Simulation summary

AsCaCuO$_4$ in Imma, n-type carriers by r2SCAN with spin–orbit coupling -> Seebeck coefficient (1e+18 cm⁻³ doping, 300 K) -465 μV/K, Seebeck coefficient (1e+19 cm⁻³ doping, 300 K) -271 μV/K, Seebeck coefficient (1e+20 cm⁻³ doping, 300 K) -102 μV/K, Seebeck coefficient (1e+21 cm⁻³ doping, 300 K) -24 μV/K
strontium aluminum rhodium oxide (Sr$_8$AlRh$_3$O$_{16}$) in I-42m by DFT (r2SCAN) (remark: has imaginary modes; without LO-TO splitting) -> top zone-centre optical mode 753 cm^-1
lanthanum cobalt carbide (LaCoC$_2$) in Cc by DFT (r2SCAN) -> one-dimensional r.m.s. amplitude of vibration of lanthanum atoms at 0 K 0.033 Å, one-dimensional r.m.s. amplitude of vibration of cobalt atoms at 0 K 0.039 Å, one-dimensional r.m.s. amplitude of vibration of carbon atoms at 0 K 0.055 Å
sodium indium bromide (NaInBr$_4$) in P2$_1$2$_1$2$_1$ by r2SCAN+rVV10 and r2SCAN -> elastic stiffness constant C$_{44}$ 6.7 GPa, elastic stiffness constant C$_{55}$ 6.6 GPa, elastic stiffness constant C$_{66}$ 6.3 GPa